DFT results

Within r2SCAN+rVV10, a shorted capacitor of polar (Pca21) Hf0.5Zr0.5O2 (111) between Ru(0001) electrodes (6 cation planes thick, ordered alloy, hcp Ru strained to fit the film, abrupt single-domain model, polarization counted from cubic fluorite, with 1 O added for each outermost cation at its top interface, polarized away from the top interface) (remark: not checked against measurements; includes any change in the interface's reconstruction) is found to have an O insertion energy at the stoichiometric interface (μO from O₂ at 0 K, no correction applied) of -2.31 eV per O added.